Calculated properties

At the r²SCAN with HSE06 band edges level, niobium at the aluminum position (Nb_Al) in cubic ordered In0.25Al0.75As [P-43m, no. 215] (an ordered alloy, with the pure elements as reservoirs) (remark: not checked against measurements) shows a formation energy with Fermi level in mid gap of 2.02 eV and a most stable charge with Fermi level in mid gap of 0.00 e.
At the ωB97M-V//ωB97X-D3(BJ) level, the protolytic elimination of HBr from WBr3I2 + HI to form WBr2I3 in the gas phase (remark: this method missed its lab check on activation energies; strong spin-orbit coupling is left out) shows an activation enthalpy at 298 K (from separated reactants, doublet path) of 25.9 kJ/mol.
According to r²SCAN, an O atom (bonded to 1 In and 2 Ga; 2.75 Å from the defect) at interstitial H (charge -1; as H on metal; nearest metals In at 1.8 Å, In at 2.3 Å, Ga at 2.4 Å, Ga at 2.6 Å and Ga at 2.9 Å) in indium gallium oxide (amorphous, 3 In per 1 Ga) (remark: such values missed their lab check; a learned potential made the glass; it may ionize in a larger cell; usually not the lowest form at this charge) has a quadrupole coupling C_Q of ¹⁷O of 4.95 MHz and a field-gradient asymmetry η of 0.66.
According to rev-vdW-DF2, CF2/Ni(100), clean surface (coverage 1.04 per nm², intact) (remark: the same calculation in r2SCAN+rVV10 missed its lab check; at best metastable, as a reacted form is lower in r2SCAN+rVV10) has an adsorption energy (negative if bound) of -2.68 eV.